Simulation summary

intermetallic Hf₄Co₂NiPd (space group Pmm2) / DFT-PBEsol / E_f: -0.5 eV/atom
gold mercury gallium sulfide AuHg₂GaS₄ (space group I4̄2m) / DFT-PBEsol (remark: without LO-TO splitting) / top zone-centre optical mode: 330 cm-1
dinickel trisulfide (Ni₂S₃) (space group R3̄) / MACE-MPA-0 (machine-learned potential) / C44: 25.59 GPa / VRH Poisson's ratio: 0.327 / polycrystalline longitudinal sound velocity: 5.254 km/s / polycrystalline transverse sound velocity: 2.665 km/s / elastic Debye temperature θ_D: 355.8 K
intermetallic MgTiPt₄Ga₂ (space group Amm2) / MACE-MPA-0 (machine-learned potential) / Hill-averaged shear modulus G_H: 39.83 GPa / VRH Young's modulus: 109.1 GPa / VRH Poisson's ratio: 0.370 / polycrystalline longitudinal sound velocity: 3.843 km/s / polycrystalline transverse sound velocity: 1.745 km/s / elastic Debye temperature θ_D: 233.7 K